We ran r2SCAN+rVV10 on the Ge monovacancy in free-standing puckered GeSe monolayer (remark: one charge is never the lowest in HSE06 (negative U); an unsure charge correction; such values missed their lab check) and found that its transition level above valence band (-1/-2) is 1.13 eV, its transition level below conduction band (-1/-2) is 0.47 eV and its transition level relative to the vacuum level (-1/-2) is -3.85 eV.